{"compound": "ordered Ge1.5Sn1.5N4", "space_group": "Pm", "method": "PET-OMat-S (machine-learned potential)", "wavenumber of the lowest-lying optical phonon at the Brillouin zone centre (negative if imaginary) [1/cm]": -46.84}
{"compound": "YGaAl2N4", "space_group": "P-42m", "method": "PBEsol", "wavenumber of the lowest-lying optical phonon at the Brillouin zone centre (negative if imaginary) [1/cm]": 169.4, "mean electronic dielectric constant ε∞": 6.043, "n_avg (long-wavelength limit, mean over directions)": 2.458, "refractive index difference ne − no": 0.035}
{"compound": "zinc-blende MnN", "space_group": "F-43m", "system": "+2% biaxial strain in the (110) plane", "method": "r²SCAN", "wavenumber of the lowest-lying optical phonon at the Brillouin zone centre (negative if imaginary) [1/cm]": 478.7}
{"compound": "Ba2LaAsO6", "space_group": "Fm-3m", "method": "SevenNet-0 (machine-learned potential)", "wavenumber of the lowest-lying optical phonon at the Brillouin zone centre (negative if imaginary) [1/cm]": 82.20}
{"compound": "titanium(IV) selenide", "system": "freestanding sheet, -1.5% biaxial strain in its plane", "method": "r²SCAN", "wavenumber of the lowest-lying optical phonon at the Brillouin zone centre (negative if imaginary) [1/cm]": 129.6}
{"compound": "ordered Mg0.75Cd0.25", "space_group": "Pm-3m", "system": "+2.4% uniaxial strain along [001]", "method": "PBEsol", "wavenumber of the lowest-lying optical phonon at the Brillouin zone centre (negative if imaginary) [1/cm]": 116.0}
{"compound": "alpha-titanium", "space_group": "P6_3/mmc", "system": "+0.5% biaxial strain in the (0001) plane", "method": "PBE", "wavenumber of the lowest-lying optical phonon at the Brillouin zone centre (negative if imaginary) [1/cm]": 134.5}
{"compound": "Zn2FeSi", "space_group": "Fm-3m", "method": "SevenNet-l3i5 (machine-learned potential)", "remark": "not the ground state", "wavenumber of the lowest-lying optical phonon at the Brillouin zone centre (negative if imaginary) [1/cm]": 116.7}
{"compound": "SiCO4", "space_group": "P2", "system": "+1.5% biaxial strain in the (001) plane", "method": "SevenNet-0 (machine-learned potential)", "wavenumber of the lowest-lying optical phonon at the Brillouin zone centre (negative if imaginary) [1/cm]": 86.89}
{"compound": "molybdenum monophosphide", "space_group": "P6_3/mmc", "system": "+1% biaxial strain in the (0001) plane", "method": "LDA", "wavenumber of the lowest-lying optical phonon at the Brillouin zone centre (negative if imaginary) [1/cm]": 181.1}
{"compound": "LiRuIn2", "space_group": "Fm-3m", "method": "SevenNet-0 (machine-learned potential)", "wavenumber of the lowest-lying optical phonon at the Brillouin zone centre (negative if imaginary) [1/cm]": 94.16}
{"compound": "Na4H3F", "space_group": "P4/mmm", "system": "+0.75% shear strain between [110] and [001]", "method": "BLYP+D3(BJ)", "wavenumber of the lowest-lying optical phonon at the Brillouin zone centre (negative if imaginary) [1/cm]": 115.6}
{"compound": "RuNiSi2", "space_group": "P4/mmm", "system": "at 3 GPa", "method": "PET-OMat-S (machine-learned potential)", "wavenumber of the lowest-lying optical phonon at the Brillouin zone centre (negative if imaginary) [1/cm]": 113.8}
{"compound": "hexagonal-diamond germanium", "space_group": "P6_3/mmc", "method": "PBEsol", "wavenumber of the lowest-lying optical phonon at the Brillouin zone centre (negative if imaginary) [1/cm]": 48.28}
{"compound": "MnCo2", "space_group": "P-3m1", "system": "at 7.5 GPa", "method": "PET-OMAD-S (machine-learned potential)", "wavenumber of the lowest-lying optical phonon at the Brillouin zone centre (negative if imaginary) [1/cm]": 142.7}
{"compound": "Mn2Se3", "space_group": "R-3", "method": "PET-OMat-S (machine-learned potential)", "wavenumber of the lowest-lying optical phonon at the Brillouin zone centre (negative if imaginary) [1/cm]": 68.91}
{"compound": "Heusler TiFe2Sn", "space_group": "Fm-3m", "system": "-2.4% biaxial strain in the (001) plane", "method": "PET-OMat-S (machine-learned potential)", "wavenumber of the lowest-lying optical phonon at the Brillouin zone centre (negative if imaginary) [1/cm]": 214.6}
{"compound": "4H-carborundum", "method": "MACE-MPA-0 (machine-learned potential)", "wavenumber of the lowest-lying optical phonon at the Brillouin zone centre (negative if imaginary) [1/cm]": 186.3}
{"compound": "Tl2FBr", "space_group": "P4/mmm", "method": "SevenNet-0 (machine-learned potential)", "wavenumber of the lowest-lying optical phonon at the Brillouin zone centre (negative if imaginary) [1/cm]": -107.0}
{"compound": "LaScAl2O6", "space_group": "P4/mmm", "method": "MACE-MPA-0+D3(BJ) (machine-learned potential)", "wavenumber of the lowest-lying optical phonon at the Brillouin zone centre (negative if imaginary) [1/cm]": -249.7}
{"compound": "CoAu2Cu", "space_group": "C2/m", "method": "SevenNet-0 (machine-learned potential)", "wavenumber of the lowest-lying optical phonon at the Brillouin zone centre (negative if imaginary) [1/cm]": 60.01}
{"compound": "AlYO3", "space_group": "P3m1", "method": "PBEsol", "wavenumber of the lowest-lying optical phonon at the Brillouin zone centre (negative if imaginary) [1/cm]": 140.0}
{"compound": "spinel CdIn2O4", "space_group": "Fd-3m", "method": "r²SCAN+D4", "wavenumber of the lowest-lying optical phonon at the Brillouin zone centre (negative if imaginary) [1/cm]": 85.28}
{"compound": "magnesium silicon diphosphide", "space_group": "P3m1", "method": "PET-OMat-S (machine-learned potential)", "wavenumber of the lowest-lying optical phonon at the Brillouin zone centre (negative if imaginary) [1/cm]": 91.34}